Simulation summary

At the r2SCAN level, a tetragonal dicobalt boride(111) slab (No. 140) shows a work function of 4.70 eV. According to r²SCAN+rVV10, orthorhombic tellurium dioxide (No. 19) has an energy of formation of -1.12 eV per atom. When TeO2 (P41212) is measured, the formation enthalpy is -77.3 kcal/mol (298 K). According to r2SCAN, an orthorhombic GaZrHf$_2$C(010) slab (No. 63) has a work function of 4.85 eV. At the r2SCAN level, monoclinic Al$_{10}$MgO$_{16}$ (No. 8) shows a bulk modulus of 207 GPa.